When MgZnAsI (P-3m1) (temperature: 900, carriers: electrons, doping: 19) is calculated with r²SCAN, the intrinsic electron–polar-phonon scattering rate at 900 K is 267.3 per ps, the electron DP constant is 3.1 eV, the ε∞ used in AMSET is 7.1, the static dielectric constant used in AMSET is 14.8, the effective polar phonon frequency in energy units is 30 meV and the longitudinal modulus M passed to AMSET is 41 GPa.

When rhombohedral Nb2Zr2C3O (No. 166) is calculated with r²SCAN, the formation energy per atom is -1.29 eV per atom.

When a (0001)-oriented surface of rhombohedral ScSiTe3 (No. 148) is calculated with r²SCAN+rVV10, the E_surf is 0.14 J m⁻².

We ran HSE on triclinic La2Se3O9 (No. 2) and found that its calculated Eg (direct) is 5.10 eV.

We ran r²SCAN, from the optical spectrum on cubic NiCo3Si8 (No. 221) and found that its intraband plasma frequency is 5.96 eV.

When a (01-18)-oriented surface of rhombohedral SiS2F12 (No. 148) is calculated with r²SCAN+rVV10, the E_surf is 0.14 J m⁻².

When monoclinic Ti7O8N3 (No. 12) is calculated with GGA-PBEsol, the crystallographic density Dx is 4.41 g/cc, the formation energy with respect to competing phases is 58 meV per atom and the density of states at the Fermi energy is 0.22 per eV per atom.

When hexagonal Ir3Ca5O12 (No. 189) is calculated with r²SCAN (remark: only rough, in a semimetal), the intermediate principal plasma energy normalized to the largest is 0.03.

When trigonal Re8WC (No. 156) is calculated with r²SCAN, the magnetization M is 0.00 μB/atom.

When monoclinic NaAlSi6OC4N14 (No. 4) is calculated with PBE0, the min. optical phonon freq. (Γ point) is 27 cm⁻¹ and the ω_max(Γ) with LO–TO splitting is 2414 cm⁻¹.

We ran r²SCAN+rVV10 on rhombohedral IrKSe2 (No. 166) and found that its bulk modulus K is 67 GPa.

When trigonal Y2O2Se (No. 164) is calculated with HSE, the calculated Eg (direct) is 3.43 eV and the calculated band-gap energy (incl. SOC) is 3.05 eV.

When a (42-3)-oriented surface of monoclinic Cu5Li2S5 (No. 5) is calculated with r²SCAN, the E_surf is 0.48 J m⁻².

When monoclinic Cu2SiTe3 (No. 9) (temperature: 900, bands: hse06, carriers: electrons, doping: 19) is calculated with perturbation theory (r²SCAN), the ε∞ used in AMSET is 14.6.

When Sc2MoTc3 (P63/mmc) is calculated with DFT-LDA, the formation energy per atom is -0.23 eV per atom.

We ran r²SCAN+U on monoclinic Ni4VO8PF2 (No. 14) and found that its shear modulus G is 50 GPa and its Young modulus is 132 GPa.